Crystal	Space group	Case	Functional	Remark	Result	measured
Li3ZnSc8Ni4	I4/mmm	-	r2SCAN	-	density of states within about 0.4 eV of the Fermi energy 0.736 states/eV per atom	-
TaFe	No. 221	all spins aligned parallel	WC	-	density of states within about 0.4 eV of the Fermi energy 0.803 states/eV per atom; electron spin polarization in an energy window around E<sub>F</sub> 57.99 %; maximum local spin moment 1.160 μ_B	-
Pd<sub>4</sub>Co<sub>4</sub>Si<sub>3</sub>Ge	No. 107	-	PBEsol	-	density of states within about 0.4 eV of the Fermi energy 0.911 states/eV per atom; shear modulus (VRH average) 67.82 GPa; aggregate Young's modulus Y (VRH) 183.5 GPa; C11 328.2 GPa; C12 101.8 GPa; C13 175.0 GPa	-
VZr3Se5Te3	P3m1	on the lattice of VPt3Se5Te3	optB88-vdW	-	density of states within about 0.4 eV of the Fermi energy 0.436 states/eV per atom; electron spin polarization in an energy window around E<sub>F</sub> 42.28 %; maximum local spin moment 1.774 μ_B	-
Ti<sub>6</sub>NbAl<sub>5</sub>	No. 10	pressure: 16 GPa	WC	-	density of states within about 0.4 eV of the Fermi energy 0.750 states/eV per atom	-
Zr<sub>8</sub>Fe<sub>3</sub>Pt	No. 21	-	HSE06	-	density of states within about 0.4 eV of the Fermi energy 0.620 states/eV per atom	-
Mo<sub>4</sub>Au<sub>3</sub>O<sub>12</sub>	No. 204	under biaxial strain of +2% in the (001) plane, other dimensions fixed	SOGGA	-	density of states within about 0.4 eV of the Fermi energy 0.301 states/eV per atom	-
VSnPt<sub>2</sub>S<sub>8</sub>	No. 156	-	HSE06+D3(BJ)	-	density of states within about 0.4 eV of the Fermi energy 0.068 states/eV per atom; electron spin polarization in an energy window around E<sub>F</sub> 32.59 %; maximum local spin moment 1.233 μ_B	-
MgCrRh4Ga2	P4/mmm	-	HSE06	-	density of states within about 0.4 eV of the Fermi energy 0.258 states/eV per atom; maximum local spin moment 3.110 μ_B	-
Sc3As4	I-43d	on the lattice of U3As4	MS0	-	density of states within about 0.4 eV of the Fermi energy 0.662 states/eV per atom	-
MnPd<sub>11</sub>	No. 71	-	r2SCAN	not the ground state	density of states within about 0.4 eV of the Fermi energy 1.117 states/eV per atom; electron spin polarization in an energy window around E<sub>F</sub> -20.09 %; maximum local spin moment 4.218 μ_B	-
CsCl-type FeCo	-	-	r2SCAN	-	density of states within about 0.4 eV of the Fermi energy 0.421 states/eV per atom; electron spin polarization in an energy window around E<sub>F</sub> -37.04 %; maximum local spin moment 3.101 μ_B	ordered moment = 2.8 μB (for Fe, ordered alloy, approximate, neutron diffraction and magnetization)